Calculated properties

We ran r²SCAN+rVV10 on CF2 adsorption on fluorinated bixbyite In2O3(111), bridging F coverage 3.4 nm⁻² (coverage 0.56 per nm², intact) (remark: electrons probably enter the slab's conduction band, so it's sensitive to the cell and method; at best metastable, as a reacted form is lower in r2SCAN+rVV10; a bond of the surface opens) and found that its Ec^nl contribution to E_ads is -0.22 eV, its change in zero-point energy upon adsorption is 0.14 eV and its top harmonic vibrational wavenumber of the adsorbate is 1281 cm-1.

We ran r²SCAN+rVV10 on Co(0001) with adsorbed SiH3Cl and no other surface species or termination layer (coverage 1.19 per nm², reacted: split into SiH2Cl (on Co) and H (on Co), 1 Si-H bond opened) and found that its Ec^nl contribution to E_ads is -0.35 eV.

We ran r²SCAN+rVV10 on atomic H adsorbed on GaN(10-10), with one NH2 on each top Ga and one H on each top N (coverage 1.01 per nm²) (remark: a self-trapped state could be lower; the gap nearly closes, so it's sensitive to the cell and method) and found that its Ec^nl contribution to E_ads is -0.07 eV, its change in zero-point energy upon adsorption is 0.34 eV and its top harmonic vibrational wavenumber of the adsorbate is 3230 cm-1.

When AlMe3 adsorbed on bare Si0.5Ge0.5(100), with buckled dimers (p(2×2)) (coverage 0.82 per nm², reacted: split into AlC2H6 (on Ge and Si) and CH3 (on Si), 1 Al-C bond opened) is calculated with r²SCAN+rVV10 (remark: one random arrangement of the alloy), the Ec^nl contribution to E_ads is -0.40 eV.

We ran r²SCAN+rVV10 on Ti(0001) with adsorbed O3 and no other surface species or termination layer (coverage 0.84 per nm², reacted: split into 3 × O (on Ti), 2 O-O bonds opened) (remark: the slab's magnetism is unchecked; the slab's magnetism is probably much exaggerated) and found that its Ec^nl contribution to E_ads is -0.23 eV.

We ran r²SCAN+rVV10 on SiMe3(NEt2) adsorbed on bare α-MoO3(010) (coverage 0.77 per nm², intact) (remark: the gap nearly closes, so it's sensitive to the cell and method; at best metastable, as a reacted form is lower in r2SCAN+rVV10) and found that its Ec^nl contribution to E_ads is -0.47 eV.

We ran r²SCAN+rVV10 on Ir(111) with adsorbed ClF3 and no other surface species or termination layer (coverage 0.98 per nm², reacted: split into Cl (on Ir) and 3 × F (on Ir), 3 Cl-F bonds opened) and found that its Ec^nl contribution to E_ads is -0.42 eV.

When F2 adsorbed on monolayer WSe2 (freestanding) (coverage 0.66 per nm², reacted: split into 2 × F (on Se), 1 F-F bond opened) is calculated with r²SCAN+rVV10, the Ec^nl contribution to E_ads is -0.16 eV.